Simulation summary

optB88-vdW//rev-vdW-DF2 run on bond cleavage in N2H4* to yield NH2NH* and H* on Rh(211) with an acetylacetonate adlayer of 1.7 ligands nm⁻², 1.78 nm² cell, acac: acetylacetonate (remark: the same calculation in rev-vdW-DF2 missed its lab check on clean surfaces' barriers; the clean surface's cell may differ in width) finished: energy of the transition state less that on the clean surface, both relative to the gas = 0.05 eV
rev-vdW-DF2 run on reaction Ru(C6H6)(chd)* + O* → Ru(chd)* + cyclo[CH(O)CHCHCHCHCH]* on Ru(0001) precovered with 5.0 O per nm², 1.59 nm² cell, chd: 1,3-cyclohexadiene (remark: this method missed its lab check on clean surfaces' barriers; the clean surface's value is doubtful; only an estimate, as no saddle converged; the clean surface's cell may differ in width) finished: energy of the transition state less that on the clean surface, both relative to the gas = 0.68 eV
rev-vdW-DF2 run on the reaction N2H4* + Br* → NH2NH* + HBr* on Mo(321) precovered with 6.3 Br per nm², 1.11 nm² cell (remark: this method missed its lab check on clean surfaces' barriers; the layer rearranges into a higher form than its reference, and a lower one may exist; it binds differently on the clean surface) finished: energy of the transition state less that on the clean surface, both relative to the gas = 1.09 eV